HSE06 run on ZB GaAs, Sb_Ga center finished: highest stable charge q = 2 e, lowest stable charge state = 0.00 e
DD-PBE0 on HSE06 geometries run on α-quartz SiO2 [P3221], interstitial F next to interstitial H, charge +1, spin 1/2, about C1 symmetry, nucleus: Si with 4 O at 1.60 to 1.81 Å and 1 F at 1.63 Å, 1.81 Å from the atom with the most spin (remark: HSE06, which gave the structure, may spread the hole too far) finished: Voronoi atomic spin population ρ = -0.010 electrons
DD-PBE0 on HSE06 geometries run on hexagonal GaN, Fe_Ga-V_N associate, charge +3, spin 5/2, about C3v symmetry, nucleus: Ga with 4 N at 1.91 to 2.00 Å and 1 Fe at 2.71 Å, 2.71 Å from the atom with the most spin, mean of 3 alike (remark: the isotropic part lacks core polarization) finished: A_iso(⁶⁹Ga) = 2.66 MHz, b(⁶⁹Ga) (axial hf term, A∥ = a + 2b) = 1.02 MHz
HISS run on oxygen vacancy in amorphous In–Ga–O (In:Ga = 3:1), mean over samples (remark: a learned potential made the glass; not checked against measurements; some of its traps are shallow in r2SCAN, and may ionise in a larger cell) finished: Ec − E(+2/0), lowest-energy site for each charge state = -0.24 eV
r2SCAN-D4//ωB97X-D3(BJ) run on gaseous AuS⁺, triplet, cation of: gold monosulfide (remark: the singlet is spin-contaminated, so the true gap is probably about twice this) finished: ΔE_elec(singlet − triplet) = 0.31 eV
r2SCAN on r2SCAN+rVV10 geometries run on slab model of the orthorhombic Pca21 Hf0.5Zr0.5O2 (100) surface (free-standing, 6 cation layers), polar axis c, Hf and Zr in alternate planes, in-plane lattice relaxed, with areas as cut, bare, faces named by its polarization as cut (remark: not checked against measurements) finished: parent-crystal ΔE vs. bulk monoclinic (P21/c) = 54.6 meV per cation
ωB97M-V//ωB97X-D3(BJ) run on gas-phase dissociative ionization e⁻ + ZnMe2(PMe3) → ZnMe2⁺ + PMe3 + 2 e⁻ (remark: not checked against measurements) finished: thermochemical reaction threshold ΔE(0 K) = 9.29 eV
r2SCAN+rVV10 run on initially clean monoclinic HfO2(-111) with 6.9 HCl per nm² adsorbed, 1.31 nm² cell (remark: a rebuilt layer, which a real surface needn't reach) finished: number of severed backbonds in the slab cell = 6
dielectric-dependent range-separated hybrid r2SCAN run on single C-for-B substitution adjacent to adsorbed atomic hydrogen in a monolayer of hexagonal BN in vacuum (remark: a charge is only barely stable) finished: equilibrium charge state at midgap = 0.00 e, highest accessible stable charge state q = 2 e, most negative stable charge state = -1 e
r2SCAN run on diffusion of the pair of substitutional Ge and a vacancy on Si sites along the Σ19 (331)[1-10] symmetric tilt grain boundary in diamond-cubic Si, charge 0 (remark: not checked against measurements; not relaxed in its magnetic state) finished: change in defect formation energy on segregation from bulk Si (negative values favour segregation) = -1.09 eV
r2SCAN-D4/SMD//B3LYP-D4 run on reaction of Si(OSiH3)2F–OSiH3 (model compound for SiO2) with H3PO4 and the H3O⁺ ion that cleaves the Si–O linkage in water, 3 further explicit waters, etchant at 1 mol/L, its parts already together, associative path (remark: this method missed its lab check) finished: Gibbs energy change ΔG for forming the prereaction complex from the separated reactants at 25 °C = 21.0 kJ mol⁻¹, free energy of the Si–O bond-forming transition state TS1 relative to the isolated reactants at 25 °C = 56.7 kJ mol⁻¹, relative free energy ΔG of the adduct IM1 at 25 °C (separated reactants taken as zero) = 43.8 kJ mol⁻¹, G_rel of intermediate 2 (adduct, 25 °C, reference: reactants at infinite separation) = 55.8 kJ mol⁻¹, Gibbs free energy change from the isolated reactants to transition state 3 (silicon–oxygen bond scission) at 25 °C = 60.5 kJ mol⁻¹, Gibbs free energy of the product complex relative to the separated reactants at 25 °C = 33.3 kJ mol⁻¹
ωB97X-D3(BJ) run on the transition state of the gas-phase protolysis MoCp(CO)2(NO) + CH3OH → Mo(CH3O)(CO)2(NO) + CpH, singlet path finished: distance between the H and C atoms of the bond being made = 1.32 angstrom, MBO(H···C) for the bond being formed = 0.56
LAK on r2SCAN geometries run on InGaZnO4 (amorphous, low density, 5.24 g/cm³), O atom (bonded to 2 Ga and 2 Zn; 3.87 Å from the defect) at an O vacancy (charge +2; the missing O was bonded to 1 Ga and 3 Zn; nearest metals Zn at 1.8 Å, Ga at 2.0 Å, Zn at 2.8 Å, Zn at 2.8 Å and In at 3.5 Å) (remark: such values missed their lab check; a learned potential made the glass; includes a lasting rearrangement of the glass) finished: ¹⁷O quadrupolar coupling constant C_Q = 2.56 MHz
HSE06 run on Be/Sn co-substituted wurtzite AlN with cation-site fractions of 4.17% Be and 4.17% Sn, stress-free, one quasi-random Al44Be2Sn2N48 cell finished: κ⊥ (static, perpendicular to c, fixed strain) = 8.07, static dielectric constant parallel to c at constant strain, ε∥^S = 9.48
RPBE//rev-vdW-DF2 run on C2H6(ads) → C2H5(ads) + H(ads) on Ti5Si3(0001) with mixed Si/Ti termination (remark: not checked against measurements; the program warned about an electronic state; its magnetic state may differ from rev-vdW-DF2's) finished: reaction energy with each species adsorbed separately = -1.34 eV
r2SCAN-D4//ωB97X-D3(BJ) run on dissociative ionization of gaseous WH2F4 into WHF4 + H⁺ + 2 e⁻ by electron impact (remark: not checked against measurements) finished: thermochemical reaction threshold ΔE(0 K) = 15.86 eV
B2GP-PLYP-D3(BJ)//ωB97X-D3(BJ) run on gas-phase dissociation YCl2(OiPr) → YCl2 + OiPr (remark: not checked against measurements) finished: bond dissociation energy D_0 = 5.14 eV
HSE06 ΔSCF on r2SCAN geometries run on amorphous 10:1:1 indium-gallium-zinc oxide, O atom (neighbours In at 2.13 Å (which has 5 O), In at 2.16 Å (5 O), In at 2.28 Å (6 O), In at 2.42 Å (5 O); 2.72 Å from the defect) at an O vacancy (charge 0; the missing O was bonded to 4 In; nearest metals In at 1.9 Å, In at 2.1 Å, In at 2.3 Å, In at 2.3 Å and In at 3.4 Å) (remark: not checked against measurements; a learned potential made the glass) finished: O 1s chemical shift in binding energy, referenced to the average of all O sites in the defect-free film = 0.07 eV
RPBE//r2SCAN+rVV10 run on otherwise hydrogen-terminated Si(001) 2x1 surface, reaction Cl* + H* → HCl(g) (recombinative desorption) at the two atoms of one dimer (Si-Cl and C-H), 2.36 nm² cell (remark: not checked against measurements) finished: ΔE to the non-interacting products (reaction energy) = 2.70 eV, ΔE_rxn (adsorbed products, before desorption) = 2.64 eV, energy cost of desorbing the gaseous product from the surface = 0.06 eV
r2SCAN-D4//ωB97X-D3(BJ) run on gas-phase protolysis Ru(EtCp)2 + HCl → Ru(EtCp)Cl + EtCpH, EtCpH: 1-ethylcyclopentadiene (remark: the same calculation in ωB97M-V missed its lab check on transition metals' reaction enthalpies) finished: enthalpy of reaction at 298 K = 180.1 kJ mol⁻¹
r2SCAN run on Lu-substituted wurtzite GaN (16.7% cation-site substitution), (0001) film at -1% biaxial strain, one quasi-random Ga40Lu8N48 cell, uniform polarization reversal through the layered hexagonal structure (remark: not checked against measurements) finished: energy barrier for polarization reversal = 496.8 meV per formula unit, end-point energy difference of the switching path (final minus initial) at fixed dopant arrangement = 1.9 meV per formula unit, Ps along c (ΔP/2) = 127.1 μC cm⁻²
HSE06 + transition-state theory with a kT/h prefactor run on silicon dangling bond back-bonded to three silicon atoms near the interface of Si2N2O with Si(001), 1.0 Å into the Si from interface 2, total charge 0, reaction: Si-H + H′2 → Si-H′ + HH′ (remark: one path at one site in one model; this method missed its lab check) finished: order of magnitude, log10(k/s⁻¹), of the forward rate with zero-point vibrational energy correction at 125 °C = -10.8, order of magnitude, log10(k/s⁻¹), of the forward rate with zero-point vibrational energy correction at 400 °C = -0.9, zero-point-corrected log10 of the reverse reaction rate in s⁻¹ at 125 °C = -10.8, zero-point-corrected log10 of the reverse reaction rate in s⁻¹ at 400 °C = -0.9
r2SCAN ΔSCF on r2SCAN+rVV10 geometries run on hydroxylated m-ZrO2(-111) at a bridging OH coverage of 4.5 nm⁻², surface O atom (bonded to 2 Zr; accepting an H bond from N; 0.4 Å below the adsorbate-free surface's top heavy atom) beside reacted HfCp(NMe2)3 (turned into C11H24HfN3 (with H from the slab, on O)), coverage 0.75 per nm² (remark: its lab check passed, but had no case like this; other products may be lower) finished: O 1s BE (vs. E_vac of the adsorbate-free surface, one-point calibration to experiment) = 533.66 eV, ΔEB(O 1s) relative to the substrate line = -1.00 eV, ΔBE_initial(O 1s) vs. substrate peak = -0.91 eV, final-state component of the O 1s CLS (referenced to the substrate line) = -0.09 eV
r2SCAN run on monolayer NbOI2 in the NbOI2-type structure, uniform polarization reversal at fixed lattice (remark: not checked against measurements) finished: switching barrier = 23.82 meV per 8-atom cell